Simulation summary

According to r2SCAN+rVV10, FrReCl6 (francium rhenium chloride) in #15 has a μ_0M_s of 0.10 T and an electron spin polarisation at ε_F of 100 %. At the r2SCAN level, Ti2MnPt in Fm-3m shows an average Bader charge of Ti of 1.35 e, an average Bader charge of Mn of -0.42 e and an average Bader charge of Pt of -2.28 e.